{"compound": "BeZn4Se5", "space_group": "I-4", "method": "DD-r²SCANH", "calculated direct band gap [eV]": 3.327}
{"compound": "Sr-Pd-Au compound SrPd2Au4", "space_group": "I4/mmm", "method": "DFT-PBEsol", "B0 [GPa]": 128}
{"compound": "potassium tin sulfide (KSnS3)", "space_group": "P-1", "method": "DFT-r2SCAN", "cell parameter a [Å]": 6.640, "lattice parameter b [Å]": 6.699, "unit-cell parameter c [Å]": 7.773, "mass density [g cm⁻³]": 3.017, "average nearest-neighbor distance [Å]": 2.521, "mean nearest-neighbor distance dNN(S) [Å]": 2.315}
{"compound": "Ni9FeSn2", "space_group": "Immm", "method": "DFT (LDA)", "remark": "doubtful: it includes the strain energy of another functional's geometry", "enthalpy of formation [eV atom⁻¹]": -0.07}
{"compound": "indium aluminum gallium phosphide (InAlGaP3)", "space_group": "Cc", "method": "optB88-vdW", "mean atomic volume [A^3/atom]": 22.7}
{"compound": "Hg3ZnSe2Te2", "space_group": "Pmm2", "method": "DFT-PBEsol", "cell parameter a [Å]": 4.368, "lattice parameter b [Å]": 8.817, "unit-cell parameter c [Å]": 6.197, "mass density [g cm⁻³]": 7.515, "average nearest-neighbor distance [Å]": 2.619}
{"compound": "indium bismuth tantalum oxide (InBiTa2O8)", "space_group": "P-1", "system": "(001) biaxial strain, ε = -0.8%", "method": "RS-DDH+SOC", "calculated direct band gap [eV]": 4.698}
{"compound": "silver zinc phosphate", "space_group": "I-4", "method": "DFT-HSE06", "calculated band gap Eg [eV]": 3.81}